[optB88-vdW on rev-vdW-DF2 geometries] (110) face of bare tantalum, ordered monolayer of the sulfonic acid C10H5F17O3S (R-SO3H → RSO3* + ½ H2, R = 1H,1H,2H,2H-perfluorodecyl), 3.72 molecules per square nanometre, with 2 in the computational cell (remark: this kind of calculation missed its lab check; such changes were mostly too negative; noisy by about 0.05 eV): work function difference (coated minus uncoated) = -1.20 eV
[r2SCAN] θ-Al2O3 (C2/m), Fe migration by the vacancy mechanism, path: the lowest for long-range travel along one line, on Al's site, paired with a vacancy of Al, charge -3 (remark: not checked against measurements): diffusion energy barrier = 2.54 eV
[PBEsol] alpha-cristobalite SiO₂ (101) surface carrying 4.9 × 10¹⁴ single silanols/cm², band of the symmetric C-H stretch of CH3 bonded to Si (3 modes per cell) at the reacting site after the step Hf-O-H* + SiMe3(NMe2) → Hf-O-SiMe3* + HNMe2 (earlier: HfCl4 binds at O-H and loses Cl as HCl, then H2O replaces the grafted group's Cl with OH, releasing HCl (three times)), cell area 1.6 nm² (remark: another conformer than in r2SCAN+rVV10; the product may have lower forms): mean bond distance of the stretching bonds = 1.104 Å
[harmonic transition-state theory on RPBE//rev-vdW-DF2] *H₂O → *OH + *H over Rh(100): log10 of the rate constant of the forward reaction in s⁻¹ at 200 °C = 4.6, log10 of the rate constant of the forward reaction in s⁻¹ at 300 °C = 5.8, log10 of the rate constant of the forward reaction in s⁻¹ at 400 °C = 6.7, log10(k_rev/s⁻¹) at 300 °C, per site at unit coverages = 5.1, log₁₀ of the surface reaction probability per collision from the gas phase at 300 °C = -8.2